Simulation summary

When Cu5In in C2/m is calculated with GGA-PBEsol, the near-Fermi-level density of states (DOS, window half-width ≈ 0.2 eV) is 0.320 states/eV per atom.